compound	symmetry	case	method	result
CoMo3	Immm, no. 71	-0.5% uniaxial strain along [001]	EAM (force field)	strain-induced change in total energy 0.274 meV atom⁻¹; uniaxial tensile stress (negative in compression) -1.166 GPa
Ag2HgCl2Br2	C2	+3.38% shear strain between [001] and [010]	PBEsol	strain-induced change in total energy 0.507 meV atom⁻¹; shear stress component 0.164 GPa
InAl3PSb3	R3m, no. 160	-3% uniaxial strain along [11-20]	AM05	strain-induced change in total energy 6.695 meV atom⁻¹; uniaxial tensile stress (negative in compression) -2.535 GPa
TiNi2	Cmcm	+2% uniaxial strain along [010], other dimensions held	r²SCAN+rVV10	strain-induced change in total energy 3.895 meV atom⁻¹; uniaxial tensile stress (negative in compression) 5.094 GPa
C	Fd-3m	+1.2% uniaxial strain along [111]	PET-OMat-S (machine-learned potential)	strain-induced change in total energy 2.799 meV atom⁻¹; uniaxial tensile stress (negative in compression) 13.09 GPa
dolomite CaMgC2O6	R-3, no. 148	+1% uniaxial strain along [0001]	PET-OMAD-S (machine-learned potential)	strain-induced change in total energy 0.275 meV atom⁻¹; uniaxial tensile stress (negative in compression) 0.807 GPa
ZnGaAsS	R3m, no. 160	+2.25% biaxial strain in the (0001) plane	MACE-MPA-0 (machine-learned potential)	strain-induced change in total energy 9.644 meV atom⁻¹; half-trace of the in-plane stress tensor (compression negative) 3.002 GPa
HgO	P3_221, no. 154	+2.4% uniaxial strain along [0001], other dimensions held	HSE06+D3	strain-induced change in total energy 1.468 meV atom⁻¹; uniaxial tensile stress (negative in compression) 1.440 GPa